Calculated properties

Within DFT-r2SCAN, CaMg2N2 (P-3m1) (at 600 K) is found to have a κ_L of 7.3 W/mK, a k_L (no isotope scattering) of 7.4 W/mK, a phonon thermal conductivity for a grain size of 100 nm of 5.9 W/mK, a lattice contribution to the thermal diffusivity of 2.5 mm²/s, a C_V of 2.97 MJ/(m³ K) and a specific-heat-weighted anharmonic phonon linewidth in percent of frequency of 3.6.
Within DFT-r2SCAN, SrLaCuS3 (Pnma) (temp. 600 K) is found to have a κ_L of 1.2 W/mK, a k_L (no isotope scattering) of 1.2 W/mK, a phonon thermal conductivity for a grain size of 100 nm of 1.1 W/mK, a lattice contribution to the thermal diffusivity of 0.68 mm²/s, a C_V of 1.82 MJ/(m³ K) and a specific-heat-weighted anharmonic phonon linewidth in percent of frequency of 6.5.
Within DFT-r2SCAN, Zr(PO4)F (C2/c) (at 300 K) is found to have a lattice thermal conductivity κ_L of an individual 100 nm crystallite along the a axis of 5.0 W/mK, a lattice thermal conductivity along the b axis within a single 100 nm grain of 1.4 W/mK and a lattice thermal conductivity κ_L of an individual 100 nm crystallite along the c axis of 4.8 W/mK.
CoNi4 (R-3m) was studied in DFT-r2SCAN, where its maximum phonon frequency equals 299 cm⁻¹, its phonon band center equals 207 cm⁻¹, its Debye temperature from the mean phonon frequency equals 397 K, its largest phonon DOS gap equals 0 cm⁻¹, its ZPE equals 38.5 meV atom⁻¹ and its constant-volume specific heat (Cv, 298 K) equals 0.389 J/(g K).